At the r2SCAN level, Mn2(CN2)N in R-3m shows a magnetic moment of 0.00 μB per atom.

At the PBE level, Co2SbAs5 in C2/m shows a magnetic moment of 0.00 μB per atom.

According to PBE, nickel(II) selenite in Pnma has a magnetic moment of 0.00 μB per atom.

According to r2SCAN, MgFe2S4 in R3m has a magnetic moment of 0.00 μB per atom.

According to r²SCAN+D4, (SOCl2)(POCl3) in P2_1 has a magnetic moment of 0.00 μB per atom.

According to r²SCAN+rVV10, CsRbCl2 in R-3m has a magnetic moment of 0.00 μB per atom.

At the r2SCAN level, Mg3SbN in P63/mmc (remark: the magnetic order is undecided) shows a magnetic moment of 0.03 μB per atom.

At the r²SCAN+U level, RbNaCoO3 in C2/c shows a magnetic moment of 0.00 μB per atom.

At the r2SCAN level, ThPb in Amm2 shows a magnetic moment of 0.00 μB per atom.

According to r2SCAN, FeRhPtCu in P4mm has a magnetic moment of 1.15 μB per atom.

At the r2SCAN level, PaIr2Ga in Pnma shows a magnetic moment of 0.00 μB per atom.

At the r2SCAN level, GdFe2Ni3 in P6/mmm shows a magnetic moment of 0.01 μB per atom.

At the r2SCAN level, CeNiSn in Pnma shows a magnetic moment of 0.00 μB per atom.

At the PBE level, ThIr in Pnma shows a magnetic moment of 0.00 μB per atom.

At the r²SCAN+U+rVV10 level, WTcBr6 in P-31m shows a magnetic moment of 0.00 μB per atom.

According to r²SCAN+rVV10, CsCd4Sb3 in P4/mmm has a magnetic moment of 0.00 μB per atom.